Computed values

crystal & symmetry & system & theory & remark & result \\
\hline
AuAl2 & - & (311) film, about 13 Å thick, with Ga for the outermost Al & hybrid DFT (HSE06) & - & calculated band-gap energy 0.00 eV \\
Cu$_7$Al & Fm$\bar{3}$m, #225 & $\mathrm{H_{i}}^{0}$, 32-atom supercell, Al-rich conditions & r²SCAN+D3(BJ) & - & E$_{form}$ 0.46 eV \\
TaNb$_2$Mo$_3$ & P4/mmm, #123 & $\mathrm{Ti_{Nb}}$, 1 out of 8 & r²SCAN+SOC & - & DOS near E$_F$ (about ±0.4 eV) 0.796 states/eV per atom \\
Ti$_4$BiSb$_3$ & R3, #146 & - & DFT (PBEsol) & - & calculated band-gap energy 0.00 eV \\
CoSO4 & Pnma & neutral O vacancy (1-fold site), 48-atom cell, from the pure elements & DFT (r2SCAN) & not the ground state & E$_{form}$ 3.06 eV \\
Ba2Au4Zn3Ga & P-4m2 & neutral Au-on-Zn antisite (5-fold site), 30-atom cell & mBEEF & - & DOS near E$_F$ (about ±0.4 eV) 0.418 states/eV per atom \\
ordered In$_{0.5}$Al$_{0.5}$Se & R3m, #160 & - & DFT (r2SCAN) & - & volume per atom 23.4 A^3/atom \\
UNiGa$_5$ & P4/mmm, #123 & $\mathrm{Ni_{Ga}}^{0}$ (12-fold site), 28 atoms per supercell, pure elements as reference & DFT (PBEsol) & not the ground state & E$_{form}$ 0.48 eV \\
SnGe5Se3Te3 & Cm & - & DFT (r2SCAN) & doubtful: the gap is so narrow that the bands may be inverted & hole eff. mass (directional harmonic avg.) 0.072 m_0 \\
MgSe$_2$ & C2/m, #12 & (100)-oriented surface, 9.2 Å thick film & DFT (PBEsol) & - & mean nearest-neighbour distance 2.519 Å; geometric slab thickness excluding atomic radii 7.071 Å; smallest interatomic separation 2.418 Å \\
Ti2Cu3Al & P63/mmc & (10-10) surface, 12.8 Å film & DFT (r2SCAN) & - & calculated band-gap energy 0.00 eV \\
Ge & C2/m, #12 & - & PBEsol+D3(BJ) & - & DOS near E$_F$ (about ±0.4 eV) 0.463 states/eV per atom \\